Simulation summary

Task: estimate the r2SCAN with HSE06 band edges result for N on O's site in HfZrO4 (P21) (an ordered alloy, on the 2a site with 2 Zr + 1 Hf + 1 O neighbours at a mean 2.21 Å, with the pure elements as reservoirs) (remark: not checked against measurements).
Answer: defect formation energy at mid-gap 4.67 eV and favored charge state for the Fermi level at the gap center -1 e

Q: What does harmonic transition-state theory on rev-vdW-DF2 give for *SiHCl → *SiCl + *H over Ni(111) (remark: this method missed its lab check on barriers; the saddle is mainly another motion than the bond's breaking)?
A: The lg(k<sub>fwd</sub>/s⁻¹) at 200 °C is 11.5, the lg(k<sub>fwd</sub>/s⁻¹) at 300 °C is 11.7, the lg(k<sub>fwd</sub>/s⁻¹) at 400 °C is 11.8 and the log10 of the site-normalized backward rate constant in s⁻¹ at unit coverages, 300 °C is 5.9.

Task: estimate the r2SCAN+rVV10 result for tetragonal (P42/nmc) HfO2 with Fe on 18.8% of the cation sites and compensating vacancies on 4.69% of the O sites (stress-free, one quasi-random Hf26Fe6O61 cell) (remark: not checked against measurements; the tetragonal cell is distorted, and is tetragonal only on average).
Answer: shortest pseudocubic lattice parameter 5.023 Å, median of the three pseudocubic lattice parameters 5.054 Å and long-axis lattice parameter of the pseudocubic cell 5.112 Å

Task: estimate the B2GP-PLYP-D3(BJ)//ωB97X-D3(BJ) result for dissociative electron attachment to gas-phase SnCl<sub>2</sub>(C<sub>2</sub>H<sub>4</sub>) yielding SnCl(C<sub>2</sub>H<sub>4</sub>)⁻ + Cl (remark: not checked against measurements).
Answer: 0 K thermochemical threshold energy 2.10 eV

Q: What does r2SCAN-D4//ωB97X-D3(BJ) give for the gas-phase dissociative ionization e⁻ + ZnEt2(AsH3) → ZnEt(AsH3) + C2H5⁺ + 2 e⁻ (remark: not checked against measurements)?
A: The 0 K thermochemical threshold energy is 10.85 eV.

Task: estimate the DFT-PBEsol result for Cr on W's site at the 1/2⟨111⟩ screw dislocation in W (Im-3m) (Burgers vector 1/2⟨111⟩, line along ⟨111⟩, one defect per 8.2 Å of line) (remark: the same calculation in r2SCAN missed its lab check).
Answer: segregation energy to the dislocation, sign chosen so that positive means attraction 0.18 eV

Q: What does DFT (r2SCAN) give for an O atom (bonded to 3 Ga; 3.01 Å from the defect) at interstitial H (charge +1; as a hydroxyl; nearest metals Zn at 2.5 Å, Zn at 2.5 Å, Zn at 2.5 Å, Zn at 2.9 Å and Ga at 2.9 Å) in amorphous gallium-zinc oxide (1:2 Ga:Zn) (remark: not checked against measurements; a learned potential made the glass; without the cell's charged background, about 0.2 eV higher per unit of positive charge; with the core hole its sign may differ)?
A: The initial-state oxygen 1s core-electron binding energy minus its mean value in the film without defects is 0.45 eV and the initial-state oxygen 1s core-electron binding energy minus that of the same atom without the defect is 0.02 eV.

Q: What does r2SCAN-D4//ωB97X-D3(BJ) give for the gas-phase EI fragmentation pathway WF<sub>2</sub>(NH<sub>2</sub>) + e⁻ → [WF<sub>2</sub>]⁺ + NH<sub>2</sub> + 2e⁻ (remark: not checked against measurements; a ground state's spin is unsure)?
A: The 0 K thermochemical threshold energy is 12.27 eV.